Simulation summary

compound	symmetry	case	method	remark	result
amorphous indium tungsten oxide (In:W = 5:1 in atomic ratio) with interstitial hydrogen	-	number of atoms: 165, sample index: 5	HSE06 (relaxed in HSE06) + transition-state theory with r2SCAN prefactors	a learned potential made the glass; the activation energy is too high, to judge by measurements on In-Ga-Zn oxides	activation energy of the defect's diffusivity (charge +1, 100 to 400 °C) 1.00 eV; log10 of the diffusivity's Arrhenius prefactor in cm²/s (charge +1, 100 to 400 °C) -1.6
the reaction IrCp(CO)2* → Ir(cyclo[CCHCHCHCH])(CO)2* + H* on Ir(211) precovered with 7.7 CO per nm²	-	1.82 nm² cell	r2SCAN+rVV10//rev-vdW-DF2	the same calculation in rev-vdW-DF2 missed its lab check on clean surfaces' barriers	energy of the transition state relative to the gas-phase reactant -2.68 eV; energy of the transition state less that on the clean surface, both relative to the gas 2.13 eV
SiO2 on the polar faces of 4H-SiC	-	added N atom (bonded to 3 C at 1.57 to 1.58 Å; 1.1 Å into the 4H-SiC from the interface at the Si face (0001) of 4H-SiC) at a Si dangling bond (backed by three C) with N in place of the Si (charge 0; 1.1 Å into the 4H-SiC from the interface at the Si face (0001) of 4H-SiC) in a stack	r2SCAN ΔSCF on HSE06 geometries	atoms' shifts narrowly missed their lab check; one small model of the interface	core-level N 1s binding energy (from the valence band maximum of 4H-SiC, calibrated to one measured line) 397.91 eV
surface obtained from bare amorphous Al<sub>2</sub>O<sub>3</sub> by removing 9.9 O per nm² and filling the vacated sites with S	-	surface area of 1.11 nm² per cell	r2SCAN+rVV10	a rebuilt layer, which a real surface needn't reach; one patch of a glass that a learned potential made; the slab may be too thin	shift of the vacuum level from the unmodified surface (against the potential deep in the slab) 1.90 eV
Al<sub>4</sub>Sb<sub>3</sub>As	P-43m, No. 215	Br<sub>Sb</sub>, ordered compound, μ<sub>i</sub> set to the pure elements	HSE06	not checked against measurements	formation energy with Fermi level in mid gap 0.97 eV; most stable charge with Fermi level in mid gap 2 e; formation energy with Fermi level at valence band top (charge +2) -0.45 eV; formation energy with Fermi level at valence band top (charge 0) 1.36 eV
h-BN	P63/mmc	B on N's site next to C on N's site, at the measured lattice, charge +3, atom: N with 4 B at 1.54 to 1.58 Å, 1.5 Å from the defect	HSE06 ΔSCF on r2SCAN geometries	such values missed their lab check	core-level N 1s binding-energy shift (relative to the perfect crystal) 4.56 eV
clean Mo(100) surface after uptake of 2.5 Br atoms/nm²	-	surface area of 0.79 nm² per cell	rev-vdW-DF2//r2SCAN+rVV10	r2SCAN+rVV10 missed its lab check on level shifts; r2SCAN+rVV10's magnetism here may be an artefact	work function 4.31 eV; change in work function from the unmodified surface -0.05 eV
alpha-quartz GeO2	P3121	Ar migration by the interstitial mechanism, path: the lowest for long-range travel along one line, charge 0	PBEsol	not checked against measurements	migration barrier 0.19 eV; migration volume (positive if pressure raises the barrier) 1.8 Å³; slope of the migration barrier with tensile biaxial strain in the (001) plane -11 meV/%; slope of the migration barrier with tensile strain under uniaxial stress along [100] (minimum over orientations) -72 meV/%; slope of the migration barrier with tensile strain under uniaxial stress along [100] (maximum over orientations) 31 meV/%
amorphous oxide of In and Zn in the atomic ratio 5:1	-	In atom (bonded to 5 O; 2.69 Å from the defect) at interstitial H (charge -1; as a hydroxyl; nearest metals In at 2.6 Å, In at 2.6 Å, In at 2.7 Å, Zn at 2.9 Å and In at 2.9 Å)	r2SCAN	not checked against measurements; a learned potential made the glass; it may ionize in a larger cell; metals trap two of the electrons, and in HSE06 such forms are almost never as stable as charge +1; includes a lasting rearrangement of the glass; without the cell's charged background, about 0.2 eV higher per unit of positive charge; with the core hole its sign may differ	initial-state In 1s binding-energy shift (relative to its element's mean in the defect-free film) 0.37 eV; initial-state In 1s binding-energy shift (relative to the same atom without the defect) -0.12 eV
periclase (magnesia)	-	Nb<sub>Mg</sub>, charge 0, spin 3/2, about Oh symmetry, nucleus: O with 5 Mg at 2.02 to 2.12 Å and 1 Nb at 2.21 Å, 2.21 Å from the atom with the most spin, mean of 6 alike	HSE06	-	principal ¹⁷O hyperfine value (smallest in size) -1.99 MHz; principal ¹⁷O hyperfine value (middle in size) -1.99 MHz; principal ¹⁷O hyperfine value (largest in size) 4.26 MHz; core-polarization part of the isotropic ¹⁷O hyperfine coupling 2.09 MHz
gas-phase formation of Zr(OH)<sub>2</sub>F<sub>2</sub> and HF from Zr(OH)F<sub>3</sub> and H<sub>2</sub>O by protonolysis	-	-	transition-state theory with Eckart tunneling on ωB97M-V//ωB97X-D3(BJ)	this method missed its lab check on rates	log10 of the rate constant in cm³ molecule⁻¹ s⁻¹ (100 °C, high-pressure limit) -15.6; log10 of the rate constant in cm³ molecule⁻¹ s⁻¹ (200 °C, high-pressure limit) -14.4; log10 of the rate constant in cm³ molecule⁻¹ s⁻¹ (300 °C, high-pressure limit) -13.9; log10 of the rate constant in cm³ molecule⁻¹ s⁻¹ (400 °C, high-pressure limit) -13.7
amorphous In-Ga-Zn oxide (In:Ga:Zn = 1:1:2)	-	O atom (bonded to 1 In, 1 Ga and 1 Zn at 1.82 to 2.11 Å), defect-free, quenched sample 7	HSE06 on r2SCAN geometries	such values missed their lab check; a learned potential made the glass	quadrupole coupling C_Q of ¹⁷O 5.00 MHz